Calculated properties

According to rev-vdW-DF2, tungsten hexafluoride (space group Pnma, no. 62) (remark: not checked against measurements; has imaginary modes) has a ΔfH at T = 298 K, harmonic, referenced to W(s) + F2(g) at p(F2) = 1 bar of -2.750 eV/atom.

At the optB88-vdW//rev-vdW-DF2 level, Cu3Au-type Pt3Zn (remark: not checked against measurements) shows a ΔHf(298 K), harmonic approximation of -0.319 eV/atom.

According to RPBE//rev-vdW-DF2, RuAl6 (space group Cmcm) (remark: has imaginary modes) has a ΔHf(298 K), harmonic approximation of -0.315 eV/atom.

According to r²SCAN+rVV10//rev-vdW-DF2, Ta3Si (space group P42/n) has a ΔHf(298 K), harmonic approximation of -0.487 eV/atom.

At the rev-vdW-DF2 level, V6O13 (space group C2/m) (remark: not checked against measurements; its phonons are doubtful; open d shells are described poorly without a U) shows a ΔfH at T = 298 K, harmonic, referenced to V(s) + O2(g) at p(O2) = 1 bar of -2.476 eV/atom.

At the r²SCAN+rVV10//rev-vdW-DF2 level, dihafnium silicide (space group I4/mcm, no. 140) shows a ΔHf(298 K), harmonic approximation of -0.810 eV/atom.

According to RPBE//rev-vdW-DF2, Ta6Zn7 (space group R-3m) (remark: not checked against measurements) has a ΔHf(298 K), harmonic approximation of -0.073 eV/atom.

At the r²SCAN+rVV10//rev-vdW-DF2 level, palladium bromide (space group C2/c, no. 15) (remark: not checked against measurements; counts from a falsely ferromagnetic state of an element; has imaginary modes) shows a ΔfH at T = 298 K, harmonic, referenced to Pd(s) + Br2(g) at p(Br2) = 1 bar of -0.574 eV/atom.

At the rev-vdW-DF2 level, MgCu2-type ScAl2 shows a ΔHf(298 K), harmonic approximation of -0.495 eV/atom.

According to RPBE//rev-vdW-DF2, D011 nickel trialuminide has a ΔHf(298 K), harmonic approximation of -0.394 eV/atom.

At the rev-vdW-DF2 level, Nb3P (space group P42/n, no. 86) (remark: not checked against measurements) shows a ΔHf(298 K) from Nb(s) and P(s, black), harmonic approximation of -0.660 eV/atom.

At the rev-vdW-DF2 level, B20 cobalt monosilicide (space group P213, no. 198) shows a ΔHf(298 K), harmonic approximation of -0.580 eV/atom.

According to rev-vdW-DF2, Th2S3-type Ti2O3 (space group Pnma) (remark: not checked against measurements) has a ΔfH at T = 298 K, harmonic, referenced to Ti(s) + O2(g) at p(O2) = 1 bar of -3.077 eV/atom.

According to rev-vdW-DF2, D022 tantalum trialuminide has a ΔHf(298 K), harmonic approximation of -0.312 eV/atom.

According to RPBE//rev-vdW-DF2, NiAs-type vanadium phosphide (remark: not checked against measurements) has a ΔHf(298 K) from V(s) and P(s, black), harmonic approximation of -0.812 eV/atom.

According to rev-vdW-DF2, rhodium(III) bromide (space group C2/m, no. 12) (remark: not checked against measurements; has imaginary modes) has a ΔfH at T = 298 K, harmonic, referenced to Rh(s) + Br2(g) at p(Br2) = 1 bar of -0.649 eV/atom.